Computed values

Crystal  System  Functional  Remark  Result
amorphous In-Ga oxide (In:Ga = 3:1)  In atom (bonded to 5 O at 2.03 to 2.25 Å), defect-free, quenched sample 3  DFT (r2SCAN)  such values missed their lab check, which had only other elements; a learned potential made the glass  C_Q (e²qQ/h) of ¹¹⁵In 381 MHz; EFG tensor asymmetry 0.80
amorphous 3:1:2 indium-gallium-zinc oxide  In atom (bonded to 6 O; 3.67 Å from the defect) at an O vacancy (charge +2; the missing O was bonded to 3 In and 1 Zn; nearest metals In at 2.4 Å, In at 2.5 Å, In at 2.6 Å, Zn at 2.8 Å and In at 3.5 Å)  LAK on r²SCAN geometries  such values missed their lab check, which had only other elements; a learned potential made the glass  C_Q (e²qQ/h) of ¹¹⁵In -103 MHz
amorphous InGaZnO4 of low density (5.24 g/cm³)  In atom (with a share of the trapped electrons; neighbours O at 2.14, 2.22 and 2.27 Å; nearest metal Zn at 2.80 Å; 3.99 Å from the defect) at interstitial H (charge -1; as a hydroxyl; nearest metals Ga at 2.3 Å, Zn at 2.6 Å, Ga at 2.7 Å, Ga at 3.0 Å and In at 3.6 Å)  LAK on r²SCAN geometries  such values missed their lab check, which had only other elements; a learned potential made the glass; metals trap two of the electrons, and in HSE06 such forms are almost never as stable as charge +1  C_Q (e²qQ/h) of ¹¹⁵In 398 MHz; EFG tensor asymmetry 0.69
indium gallium oxide (amorphous, 1 In per 1 Ga)  In atom (bonded to 6 O at 2.07 to 2.52 Å), non-defective cell, melt-quench realization 2  LAK on r²SCAN geometries  such values missed their lab check, which had only other elements; a learned potential made the glass  C_Q (e²qQ/h) of ¹¹⁵In 149 MHz
amorphous-phase In₂O₃  In atom (neighbours O at 2.10, 2.15, 2.20, 2.21, 2.22 and 2.23 Å; nearest metal In at 3.20 Å; 2.76 Å from the defect) at interstitial H (charge +1; as a hydroxyl; nearest metals In at 2.5 Å, In at 2.5 Å, In at 2.6 Å, In at 2.7 Å and In at 2.8 Å)  HSE06 on r²SCAN geometries  such values missed their lab check, which had only other elements; a learned potential made the glass  C_Q (e²qQ/h) of ¹¹⁵In -131 MHz; EFG tensor asymmetry 0.44
amorphous 4:1:1 indium-gallium-zinc oxide  In atom (bonded to 5 O; 2.65 Å from the defect) at interstitial H (charge +1; as a hydroxyl; nearest metals Zn at 2.5 Å, In at 2.6 Å, Ga at 2.6 Å, In at 2.7 Å and In at 3.0 Å)  LAK on r²SCAN geometries  such values missed their lab check, which had only other elements; a learned potential made the glass  C_Q (e²qQ/h) of ¹¹⁵In -361 MHz
amorphous 2:1:1 indium-gallium-zinc oxide  In atom (bonded to 5 O at 2.07 to 2.19 Å), non-defective cell, melt-quench realization 5  HSE06 on r²SCAN geometries  such values missed their lab check, which had only other elements; a learned potential made the glass; the sign means little, as η is near 1  C_Q (e²qQ/h) of ¹¹⁵In -216 MHz
indium zinc oxide (amorphous, 1 In per 1 Zn)  In atom (bonded to 5 O; 3.75 Å from the defect) at interstitial H (charge +1; as a hydroxyl; nearest metals Zn at 2.4 Å, Zn at 2.6 Å, In at 2.6 Å, In at 2.8 Å and In at 3.0 Å)  LAK on r²SCAN geometries  such values missed their lab check, which had only other elements; a learned potential made the glass  C_Q (e²qQ/h) of ¹¹⁵In 272 MHz
amorphous 2:2:1 indium-gallium-zinc oxide  In atom (bonded to 6 O; 3.87 Å from the defect) at interstitial H (charge -1; as H on metal; nearest metals In at 1.8 Å, In at 2.0 Å, Ga at 2.8 Å, In at 3.1 Å and Zn at 3.2 Å)  HSE06 on r²SCAN geometries  such values missed their lab check, which had only other elements; a learned potential made the glass; usually not the lowest form at this charge  C_Q (e²qQ/h) of ¹¹⁵In 276 MHz
amorphous 1:3:2 indium-gallium-zinc oxide  In atom (bonded to 5 O; to 6 O without the defect; 2.38 Å from the defect) at an O vacancy (charge +2; the missing O was bonded to 2 In and 1 Ga; nearest metals Ga at 2.0 Å, Ga at 2.4 Å, In at 2.4 Å, In at 3.0 Å and Ga at 3.0 Å)  DFT (r2SCAN)  such values missed their lab check, which had only other elements; a learned potential made the glass; includes a lasting rearrangement of the glass  C_Q (e²qQ/h) of ¹¹⁵In -131 MHz; EFG tensor asymmetry 0.85
amorphous 1:4:1 indium-gallium-zinc oxide  In atom (with a share of the trapped electrons; neighbours O at 2.13, 2.18, 2.20 and 2.26 Å; nearest metal Ga at 2.65 Å; 4.54 Å from the defect) at interstitial H (charge -1; as a hydroxyl; nearest metals Ga at 2.4 Å, In at 2.4 Å, Ga at 2.6 Å, Ga at 2.7 Å and Ga at 3.3 Å)  LAK on r²SCAN geometries  such values missed their lab check, which had only other elements; a learned potential made the glass; metals trap two of the electrons, and in HSE06 such forms are almost never as stable as charge +1; includes a lasting rearrangement of the glass; the sign means little, as η is near 1  C_Q (e²qQ/h) of ¹¹⁵In -266 MHz; EFG tensor asymmetry 0.85
indium gallium oxide (amorphous, 1 In per 2 Ga)  In atom (bonded to 5 O; 2.74 Å from the defect) at an O vacancy holding one H (charge +1; as H on metal; the missing O was bonded to 2 In and 2 Ga; nearest metals Ga at 1.8 Å, Ga at 2.2 Å, In at 2.3 Å, In at 2.7 Å and Ga at 3.5 Å)  HSE06 on r²SCAN geometries  such values missed their lab check, which had only other elements; a learned potential made the glass; includes a lasting rearrangement of the glass  C_Q (e²qQ/h) of ¹¹⁵In 503 MHz
amorphous 5:1:6 indium-gallium-zinc oxide  In atom (bonded to 5 O; to 6 O without the defect; 3.30 Å from the defect) at an O vacancy (charge 0; the missing O was bonded to 2 In and 1 Ga; nearest metals Ga at 1.5 Å, In at 1.8 Å, Zn at 3.2 Å, In at 3.3 Å and Zn at 3.4 Å)  LAK on r²SCAN geometries  such values missed their lab check, which had only other elements; a learned potential made the glass; includes a lasting rearrangement of the glass  C_Q (e²qQ/h) of ¹¹⁵In -288 MHz
indium gallium oxide (amorphous, 2 In per 1 Ga)  In atom (bonded to 6 O at 2.08 to 2.27 Å), non-defective cell, melt-quench realization 1  DFT (r2SCAN)  such values missed their lab check, which had only other elements; a learned potential made the glass; the sign means little, as η is near 1  C_Q (e²qQ/h) of ¹¹⁵In -186 MHz; EFG tensor asymmetry 1
amorphous In-Ga-Zn oxide (In:Ga:Zn = 5:1:3)  In atom (bonded to 5 O; 3.15 Å from the defect) at interstitial H (charge -1; as H on metal; nearest metals Zn at 1.7 Å, In at 1.7 Å, Zn at 2.5 Å, In at 3.1 Å and In at 3.3 Å)  HSE06 on r²SCAN geometries  such values missed their lab check, which had only other elements; a learned potential made the glass; usually not the lowest form at this charge  C_Q (e²qQ/h) of ¹¹⁵In -222 MHz
amorphous 10:1:1 indium-gallium-zinc oxide  In atom (neighbours O at 2.04, 2.05, 2.10, 2.24 and 2.32 Å; nearest metal In at 3.06 Å; 2.05 Å from the defect) at an O vacancy (charge +2; the missing O was bonded to 2 In and 1 Ga; nearest metals In at 2.0 Å, In at 2.2 Å, Ga at 2.3 Å, In at 3.6 Å and Zn at 3.8 Å)  DFT (r2SCAN)  such values missed their lab check, which had only other elements; a learned potential made the glass; includes a lasting rearrangement of the glass  C_Q (e²qQ/h) of ¹¹⁵In -249 MHz; EFG tensor asymmetry 0.63